Q: What does rev-vdW-DF2 give for monolayer GaSe-type AlSe on a polar monolayer of α-In2Se3-type Ga2Se3 (1×1 on 1×1 cells, the polar layer strained to fit, the polar layer's dipole away from GaSe-type AlSe, which lies on its sixfold side) (remark: not checked against measurements)?
A: The valence band offset (GaSe-type AlSe's edge minus the polar layer's) is 0.068 eV, the valence band edge of GaSe-type AlSe relative to the vacuum below the polar layer is -4.883 eV, the conduction band offset (GaSe-type AlSe's edge minus the polar layer's) is 0.946 eV and the conduction band edge of GaSe-type AlSe relative to the vacuum below the polar layer is -2.987 eV.

Q: What does optB86b-vdW give for ML SnSe2 atop polar ML CuBiP2Se6 (cells: √3×√3 on 1×1, rotation: 30°, strained to fit: polar layer, its dipole: away from SnSe2, its contact side: without Cu) (remark: not checked against measurements)?
A: The valence band offset (SnSe2's edge minus the polar layer's) is -0.022 eV, the valence band edge of SnSe2 relative to the vacuum below the polar layer is -5.643 eV, the conduction band offset (SnSe2's edge minus the polar layer's) is -0.286 eV and the conduction band edge of SnSe2 relative to the vacuum below the polar layer is -4.856 eV.

Q: What does rev-vdW-DF2 with spin-orbit coupling give for ML SnS2 atop polar ML CuGaP2Se6 (cells: √3×√3 on 1×1, rotation: 30°, strained to fit: polar layer, its dipole: away from SnS2, its contact side: without Cu) (remark: not checked against measurements)?
A: The valence band offset (SnS2's edge minus the polar layer's) is -0.939 eV, the valence band edge of SnS2 relative to the vacuum below the polar layer is -6.456 eV, the conduction band offset (SnS2's edge minus the polar layer's) is -0.076 eV and the conduction band edge of SnS2 relative to the vacuum below the polar layer is -4.914 eV.

Q: What does HSE06 on r2SCAN+rVV10 geometries give for ML ZrS2 atop polar ML CuGaP2Se6 (√3×√3 supercell stacked on 1×1 with a 30° rotation, lattice mismatch taken up by the polar layer, whose dipole points towards the ZrS2 on its side with Cu) (remark: not checked against measurements)?
A: The valence band offset (ZrS2's edge minus the polar layer's) is -0.972 eV, the valence band edge of ZrS2 relative to the vacuum below the polar layer is -7.399 eV, the conduction band offset (ZrS2's edge minus the polar layer's) is -0.799 eV and the conduction band edge of ZrS2 relative to the vacuum below the polar layer is -5.371 eV.

Q: What does optB86b-vdW give for single-layer HfSe2 stacked on polar single-layer In2Te3 with the α-In2Se3 structure (√3×√3 polar layer rotated 30° and strained to the 2×2 HfSe2 lattice, octahedrally coordinated side toward the overlayer, polarization away from it) (remark: not checked against measurements)?
A: The valence band offset (HfSe2's edge minus the polar layer's) is 0.023 eV, the valence band edge of HfSe2 relative to the vacuum below the polar layer is -4.686 eV, the conduction band offset (HfSe2's edge minus the polar layer's) is -0.157 eV and the conduction band edge of HfSe2 relative to the vacuum below the polar layer is -4.214 eV.

Task: estimate the r2SCAN+rVV10 result for single-layer SnSe2 stacked on polar single-layer In2Te3 with the α-In2Se3 structure (2×2 top layer, 30° interlayer rotation, √3×√3 polar bottom layer strained to fit, its intrinsic dipole pointing to SnSe2 above its fourfold side) (remark: not checked against measurements; rough, as the gap is nearly or fully closed).
Answer: valence band offset (SnSe2's edge minus the polar layer's) -1.047 eV, valence band edge of SnSe2 relative to the vacuum below the polar layer -6.971 eV and conduction band edge of SnSe2 relative to the vacuum below the polar layer -5.925 eV